Computed values

the (111) Ge-I surface (H-terminated 6.6 Å slab) was studied in DFT-LDA, where its calculated smallest direct gap equals 0.894 eV.